Task: estimate the r²SCAN result for Rh2IrPt [Pmmm].
Answer: electrons per atom (filled shells, Rh 4d) 8.2, band centre from the Fermi level (filled shells, Rh 4d) -3.14 eV, electrons per atom (filled shells, Ir 5d) 7.8, band centre from the Fermi level (filled shells, Ir 5d) -3.74 eV, electrons per atom (filled shells, Pt 5d) 8.8 and band centre from the Fermi level (filled shells, Pt 5d) -3.94 eV

Task: estimate the r²SCAN result for orthorhombic CrEuH5 [Pnma, orthorhombic].
Answer: electrons per atom (filled shells, H 1s) 1.1 and band centre from the Fermi level (filled shells, H 1s) -4.98 eV

Task: estimate the r²SCAN result for Pd2GeO6 [Pnnm].
Answer: electrons per atom (filled shells, O 2p) 4.8 and band centre from the valence band top (filled shells, O 2p) -3.57 eV

Task: estimate the r²SCAN+U result for triclinic Mn6O5F7 [P1, triclinic].
Answer: electrons per atom (filled shells, Mn 3d) 4.9, band centre from the valence band top (filled shells, Mn 3d) -3.69 eV, electrons per atom (filled shells, O 2p) 5.1, band centre from the valence band top (filled shells, O 2p) -3.29 eV, electrons per atom (filled shells, F 2p) 5.7 and band centre from the valence band top (filled shells, F 2p) -5.42 eV

Task: estimate the r²SCAN result for monoclinic AlNi8Ge2 [C2/m, monoclinic].
Answer: electrons per atom (filled shells, Ge 4p) 3.1 and band centre from the Fermi level (filled shells, Ge 4p) -4.76 eV

Task: estimate the r²SCAN+U result for monoclinic VP2O7 [P2_1/c, monoclinic].
Answer: electrons per atom (filled shells, V 3d) 2.9, band centre from the valence band top (filled shells, V 3d) -3.79 eV, electrons per atom (filled shells, P 3p) 1.1, band centre from the valence band top (filled shells, P 3p) -6.41 eV, electrons per atom (filled shells, O 2p) 5.0 and band centre from the valence band top (filled shells, O 2p) -4.04 eV

Task: estimate the r²SCAN result for Ca2InSnN [P4/mmm].
Answer: electrons per atom (filled shells, In 5s) 1.2, band centre from the Fermi level (filled shells, In 5s) -5.37 eV, electrons per atom (filled shells, In 5p) 1.6, band centre from the Fermi level (filled shells, In 5p) -2.97 eV, electrons per atom (filled shells, Sn 5s) 1.6 and band centre from the Fermi level (filled shells, Sn 5s) -6.83 eV

Q: What does r²SCAN+U give for tetragonal FeCs2F5 [P4/mmm, tetragonal]?
A: The electrons per atom (filled shells, Cs 5p) is 6.0, the band centre from the valence band top (filled shells, Cs 5p) is -5.38 eV, the electrons per atom (filled shells, Fe 3d) is 5.5, the band centre from the valence band top (filled shells, Fe 3d) is -5.23 eV, the electrons per atom (filled shells, F 2p) is 5.7 and the band centre from the valence band top (filled shells, F 2p) is -2.11 eV.